Calculated properties

When ordered Sc0.5In0.5N (P3m1) (-2% biaxial strain in the (0001) plane) is calculated with DFT (PBEsol), the lattice constant a is 3.465 Å and the lattice constant c is 5.584 Å. When the (100) facet of Ni2InBi (Pmn21) (film 4.0 angstroms in thickness) is calculated with r2SCAN meta-GGA, the work function is 4.11 eV. We ran PBE+D3(BJ) on ordered Ga0.2Al0.8As0.8P0.2 (I-4) (remark: doubtful: it includes the strain energy of another functional's geometry) and found that its energy of mixing from GaAl4As5 and GaAl4P5 in the I-4 structure is -0.092 meV/atom. When Ge5Si7 (P3m1) is calculated with DFT (PBEsol), the bulk modulus is 84 GPa.